perovskite-type SrHfO₃ co-doped on the Hf sublattice with 1 Mg and 1 W per 8 formula units, lowest arrangement found, stress-free, space group P-1 by PBEsol (remark: not checked against measurements) → lowest zone-centre optical mode frequency (40-atom cell, LO–TO splitting neglected) 65 cm⁻¹, highest zone-centre optical phonon frequency in the 40-atom cell without LO-TO splitting 831 cm⁻¹
reaction Ir(C2H4)2(Cp)* → Ir(cyclo[CCHCHCHCH])(C2H4)2* + H* on Ir(111) precovered with 5.0 O per nm², 1.61 nm² cell by harmonic transition-state theory on r2SCAN+rVV10//rev-vdW-DF2 (remark: the same calculation in rev-vdW-DF2 missed its lab check on clean surfaces' barriers; the barrier may be too low, as DFT didn't follow the whole path; any barrier to entering the layer is left out; no saddle, as the path falls straight to the products; may be too fast, as any rise to the separated fragments isn't counted) → log10 of the unblocked reaction probability per gas-surface encounter at 300 °C (no blocking by the layer) 0.0
tetragonal P42/nmc HfO₂ with Sr and Ta substituting 6.25% and 12.5% of the cations, respectively, stress-free, one quasi-random Hf26Ta4Sr2O64 cell by PBEsol (remark: the same calculation in r2SCAN+rVV10 missed its lab check; the tetragonal cell is distorted, and is tetragonal only on average) → one third of the trace of the static dielectric tensor at fixed strain 29.3, smallest principal component of the clamped static dielectric tensor 26.2, intermediate principal static dielectric constant at constant strain 28.8, maximum principal static dielectric constant, strain-clamped 32.8
reaction MoBr4(g) + NH3(g) → MoN(s) + 2 Br2(g) + 3/2 H2(g) by RPBE//rev-vdW-DF2 (remark: this method missed its lab check, putting depositions too far uphill) → ΔE_el for the reaction 3.30 eV, Δ_rG at 200 °C, p_i = 1 bar for every gas 2.40 eV, Δ_rG at 300 °C, p_i = 1 bar for every gas 2.28 eV, Δ_rG at 400 °C, p_i = 1 bar for every gas 2.16 eV